Calculated properties

HfZn2 on CdS(000-1)
functional: r2SCAN meta-GGA
interfacial energy σ: -0.42 J/m²

Fm-3m VN(100) on R-3m LiCoO2(10-14)
functional: r²SCAN+rVV10 with HSE06 band edges
remark: this method failed a lab check: a barrier's change between two metals on one substrate
ΦBn: 1.21 eV
ΦBp: 3.05 eV

ZnO(000-1) with a Cd overlayer
functional: r2SCAN meta-GGA
interfacial energy σ: 0.66 J/m²

R3m BaTiO3(11-20)/C2/m Sb2AsS2(20-1)
functional: r²SCAN+rVV10 with HSE06 band edges
valence band offset ΔEv (positive if lower in the substrate): -3.09 eV
conduction band offset ΔEc (positive if lower in the substrate): -0.03 eV

Fm-3m ZrN(100)/Cmcm Gd3NbO7(010) interface
functional: r²SCAN+rVV10
minimum atom–atom distance between film and substrate: 1.96 Å
interfacial dipole shift: -1.23 eV

Si(001) with a TaSi2 overlayer, with segregated In
functional: r2SCAN meta-GGA
interfacial energy σ: 1.62 J/m²

Os(0001)–Ta2O5(100) interface
functional: r²SCAN+rVV10
remark: this method failed a lab check: a work of adhesion's change between two substrates
interfacial cleavage energy: 1.21 J/m²
work of adhesion (limited to the metal's work of cohesion): 1.21 J/m²
Young contact angle θY: 132 degrees

Cr(110)–KCl(001) interface
functional: r²SCAN+rVV10
remark: this method failed a lab check: a work of adhesion's change between two substrates
interfacial cleavage energy: 0.42 J/m²
work of adhesion (limited to the metal's work of cohesion): 0.42 J/m²
Young contact angle θY: 150 degrees

Pm-3m ScAl3(100)/Pnma Sb2S3(100) interface
functional: r²SCAN+rVV10
remark: this method failed a lab check: work of separation
work of separation (WoS): 1.53 J/m²

ZrSSe/MoSi2N4 vdW heterojunction
functional: r²SCAN+rVV10
adhesion energy: 16.57 meV Å⁻²
d_interlayer: 3.38 Å
dipole-induced potential step at the interface: 0.133 eV

As in place of Si at the interface of WSi2(110) on Si(001), 1.12×10¹⁴ per cm²
functional: HSE06 hybrid DFT
remark: a nearly equal site gives another shift; an idealized interface; the same calculation in r2SCAN failed its lab check
n-type Schottky barrier height: 0.54 eV
hole Schottky barrier height: 0.61 eV

AlGaSb2(001) with a Dy overlayer
functional: r²SCAN with HSE06 band edges
remark: this method failed a lab check: a barrier's change between two contacts on one III–V crystal; this method failed a lab check: a barrier's change between two nitrides or other such compounds on Si or Ge; 4f levels left out
ΦBn: -0.01 eV
ΦBp: 0.85 eV